First-principles data

When ReMoP2 (space group P63/mmc) is calculated with PBEsol, the bulk modulus is 254 GPa.
We ran PET-OMat-S (machine-learned potential) on Fe2CoPd (space group Cmmm, no. 65) and found that its bulk modulus is 170 GPa.
We ran HSE03+SOC on NbAgSi2 (space group P4/nmm, no. 129) and found that its bulk modulus is 156 GPa.
When antimony(III) iodide (SbI3) (space group P-31m, no. 162) (on the lattice of RuI3) is calculated with rVV10, the bulk modulus is 60 GPa.
We ran HSE06 on MgPt6Ga (space group P4/mmm, no. 123) and found that its bulk modulus is 226 GPa.
When inverse Heusler Fe2CoSi (space group F-43m, no. 216) is calculated with optPBE-vdW, the bulk modulus is 215 GPa.
When CsMnFeCl6 (space group P-31m, no. 162) is calculated with MACE-MPA-0 (machine-learned potential), the bulk modulus is 18 GPa.
We ran PET-OMat-S (machine-learned potential) on Cu4ZnPb (space group P-1, no. 2) and found that its bulk modulus is 73 GPa.
We ran SevenNet-0 (machine-learned potential) on K2CuAgHf2Se6 (space group Amm2) and found that its bulk modulus is 28 GPa.
We ran PBEsol on IrSn (space group R-3m) and found that its bulk modulus is 180 GPa.
When Sc4IrCoAu2 (space group R-3m, no. 166) is calculated with MACE-MPA-0 (machine-learned potential), the bulk modulus is 112 GPa.
When In7AlP8 (space group Amm2) is calculated with PBEsol, the bulk modulus is 69 GPa.
We ran PBEsol on Zr3GeAs (space group Cmcm) and found that its bulk modulus is 120 GPa.
We ran MACE-MPA-0 (machine-learned potential) on Fe9Al2Ge (space group P-3m1, no. 164) and found that its bulk modulus is 168 GPa.
When FrKNaSb (space group P-3m1) (on the lattice of FrRbNaSb) is calculated with HSE06, the bulk modulus is 6 GPa.
When PdAu8 (space group I4/mmm, no. 139) is calculated with MACE-MPA-0 (machine-learned potential), the bulk modulus is 139 GPa.
We ran PET-OMat-S (machine-learned potential) on VCo3B2 (space group P6/mmm) and found that its bulk modulus is 234 GPa.
When Na3TaSe4 (space group I-42m, no. 121) is calculated with LDA, the bulk modulus is 24 GPa.
When RhCo3Ni2Ga6 (space group I4/mmm, no. 139) is calculated with PBEsol, the bulk modulus is 188 GPa.
We ran PBEsol on La2Ag2AlInGa4 (space group Pmm2, no. 25) and found that its bulk modulus is 80 GPa.
When CdGeCl6 (space group R-3, no. 148) is calculated with optB88-vdW, the bulk modulus is 37 GPa.
When CoPd5Si3 (space group I-4m2, no. 119) is calculated with r²SCAN, the bulk modulus is 181 GPa.
We ran PET-OMAD-S (machine-learned potential) on LiBa2CuAs2 (space group P-6m2, no. 187) and found that its bulk modulus is 45 GPa.
When LuNi4Cu3O12 (space group Im-3) is calculated with PBEsol, the bulk modulus is 231 GPa.
When Rb2CaCl2Br2 (space group I4/mmm, no. 139) is calculated with PBEsol, the bulk modulus is 19 GPa.
When VIr3 (space group Pm-3m) (at 2 GPa) is calculated with PBEsol, the bulk modulus is 367 GPa.
We ran r²SCAN on Mo3Pt2Cu3 (space group R32, no. 155) and found that its bulk modulus is 201 GPa.
We ran MACE-MPA-0 (machine-learned potential) on LiPd2Sb (space group Fm-3m, no. 225) (on the lattice of YPd2Sb) and found that its bulk modulus is 32 GPa.
When ScZrN (space group P-6m2) is calculated with PET-MAD-S 1.6 (machine-learned potential), the bulk modulus is 122 GPa.
We ran PET-OMat-S (machine-learned potential) on MnPd10 (space group C2/m, no. 12) and found that its bulk modulus is 134 GPa.
We ran PBEsol on Ru2CuAl6 (space group C2/c, no. 15) and found that its bulk modulus is 116 GPa.
We ran SevenNet-0 (machine-learned potential) on Nb3Au5 (space group P4/mmm, no. 123) and found that its bulk modulus is 175 GPa.